First-principles data

r2SCAN+rVV10 in VASP run on a 4-atom Bi cluster on Al(111), lowest form found, unreacted with the surface (remark: this method missed its lab check) finished: binding energy per atom against free atoms (positive if bound) = 2.72 eV
r2SCAN+rVV10 run on a 6-atom Pd cluster on β-Si3N4(10-10) with 4.5 NH2 and 4.5 NH per nm², lowest form found, unreacted with the surface (remark: this method missed its lab check; an atom lies within the surface) finished: binding energy per atom against free atoms (positive if bound) = 2.84 eV, energy to split into adsorbed clusters of 4 and 2 atoms = 1.99 eV, energy to split into adsorbed clusters of 3 and 3 atoms = 2.59 eV
DFT-PBEsol run on Sn_2 on TiN(111):O, with O in all sites of the next N layer, best structure from the search, no reaction with the substrate (remark: the same calculation in r2SCAN+rVV10 missed its lab check; the program warned about an electronic state; an idealized termination) finished: binding energy per atom against free atoms (positive if bound) = 2.83 eV
DFT-PBEsol run on Nb_2 cluster on the clean ZrN(100) surface, best structure from the search, no reaction with the substrate (remark: the same calculation in r2SCAN+rVV10 missed its lab check; the program warned about an electronic state) finished: binding energy per atom against free atoms (positive if bound) = 5.70 eV
DFT-PBEsol run on Sn_5 cluster on the clean GaAs(110) surface, best structure from the search, no reaction with the substrate (remark: the same calculation in r2SCAN+rVV10 missed its lab check; the program warned about an electronic state; the flat form isn't level) finished: binding energy per atom against free atoms (positive if bound) = 3.29 eV
DFT-PBEsol run on a 6-atom Pt cluster on bare rutile TiO2(110), lowest form found, unreacted with the surface (remark: the same calculation in r2SCAN+rVV10 missed its lab check; the program warned about an electronic state; depends on the slab's thickness) finished: binding energy per atom against free atoms (positive if bound) = 4.61 eV